Within r²SCAN, an As substitutional on Si in GeLa2Ni2Si [P4mm, no. 99] (1-in-4 replacement) is found to have a density of states within about 0.4 eV of the Fermi energy of 0.714 states/eV per atom.